{"compound": "Ge3Sb2Se2Te4", "space_group": "Cm", "system": "neutral Se-on-Sb antisite (site 2 of 2), 33-atom cell, from the pure elements", "method": "rVV10", "formation energy E_f [eV]": 0.77}
{"compound": "Nb4Sn3", "space_group": "I4/mmm", "system": "neutral Sn_Nb center (14-fold site), 35-atom host supercell, Nb-rich regime", "method": "MACE-MPA-0 (machine-learned potential)", "formation energy E_f [eV]": 1.92}